First-principles data

Task: estimate the DFT-r2SCAN result for the (110) face of NbRu$_{2}$RhAl$_{2}$ [P4mm] (6.5 Å film).
Answer: vacuum work function 4.68 eV

Task: estimate the r²SCAN+D3(BJ) result for a sheet of HfSeTe [P$\bar{3}$m1] (1 layer).
Answer: CBM depth below vacuum 4.72 eV